First-principles data

We ran HSE06 on a Pd dopant on a Ni site (Pd$_{Ni}$) (site 2 of 2) in TiNi$_3$Si$_8$ (R$\bar{3}$m) (1 in every 12 substituted) and found that its density of states N(E) averaged over approximately E$_F$ ± 0.4 eV is 0.301 states/eV per atom.

When a Bi dopant on a Sn site (Bi$_{Sn}$) (10-fold site) in Ti$_7$Sn$_4$ (C2/m) (1 in every 12 substituted) is calculated with r2SCAN+D3(BJ), the density of states N(E) averaged over approximately E$_F$ ± 0.4 eV is 0.941 states/eV per atom.

We ran HSE06 on a S dopant on a P site (S$_{P}$) in CsRbAuP (P2$_1$/m) (1 in every 8 substituted) and found that its calculated maximum gap around the Fermi energy is 1.288 eV and its calculated HOMO-LUMO energy gap ΔE$_{HL}$ is 0.000 eV.

When a Zn dopant on a Ga site (Zn$_{Ga}$) in Mg$_4$RhGa (I4/mcm) (1 in every 4 substituted) is calculated with PBEsol, the density of states N(E) averaged over approximately E$_F$ ± 0.4 eV is 0.395 states/eV per atom.

We ran DD-RSH-CAM on NaZnSO$_4$F (C2/c) and found that its calculated maximum gap around the Fermi energy is 9.854 eV and its calculated HOMO-LUMO energy gap ΔE$_{HL}$ is 9.854 eV.

When a neutral Ca interstitial in Ca8BiSb5 (I-4) (28-atom cell) is calculated with HSE06, the density of states N(E) averaged over approximately E$_F$ ± 0.4 eV is 0.366 states/eV per atom.

When the (100) surface of Hg2SeTe (Pmn21) (4.5 Å film) is calculated with PBEsol, the calculated minimum vertical band gap is 1.224 eV.

When ZnCdHg$_6$S$_4$Te$_2$Se$_2$ (Cm) is calculated with r²SCAN, the ΔE$_f$ is -0.3 eV per atom.

When a neutral vanadium vacancy defect (Va$_{V}$) (site 1 of 2) in V$_3$Mo$_5$N$_8$ (P2/m) (32-atom simulation cell) is calculated with optB88-vdW, the density of states N(E) averaged over approximately E$_F$ ± 0.4 eV is 0.358 states/eV per atom, the spin polarization near the Fermi level is 6.68 %, the total spin moment per cell is 0.558 μB and the largest local spin magnetic moment μ$_{spin}$ is 0.816 μB.

When a neutral I vacancy defect (Vac$_{I}$) (site 3 of 3) in CuI$_3$ (P$\bar{1}$) (32-atom simulation cell, Cu-rich chemical potentials) is calculated with LDA (remark: doubtful: it includes the strain energy of another functional's geometry), the E$_{form}$ is 0.8 eV.

When a N dopant on an O site (N$_{O}$) (4-fold site) in HgWO$_4$ (C2/c) (1 in every 16 substituted) is calculated with LMBJ, the total spin moment per cell is 1 μB and the largest local spin magnetic moment μ$_{spin}$ is 0.628 μB.

We ran vdW-DF-cx on a (100) film of ScAu$_8$Ag$_2$ (around 14 Å in thickness, indices relative to the ordered structure's axes, outermost Ag exchanged for Zn) and found that its calculated VBM–CBM gap is 0.0 eV.

We ran HSEsol on the (311) surface of L12 Pt3Ag (Pm-3m) (3.6 Å film) (remark: doubtful: it includes the strain energy of another functional's geometry) and found that its surface formation energy is 1.9 J/m^2.

When a (001) film of Y$_3$Ag$_8$ (approximately 11 Å thick, {210} in cubic notation) is calculated with HSE12s, the density of states N(E) averaged over approximately E$_F$ ± 0.2 eV is 0.415 states/eV per atom.

When a P dopant on a Se site (P$_{Se}$) in Cd$_2$GeSe$_4$ (I$\bar{4}$) (1 in every 20 substituted) is calculated with HSE06, the calculated maximum gap around the Fermi energy is 1.457 eV, the calculated HOMO-LUMO energy gap ΔE$_{HL}$ is 1.457 eV, the total spin moment per cell is 1 μB and the largest local spin magnetic moment μ$_{spin}$ is 0.458 μB.

When the (101) U$_2$SbN$_2$ surface (I4/mmm) (7.3-Å-thick slab) is calculated with LDA, the work function Φ is 2.5 eV.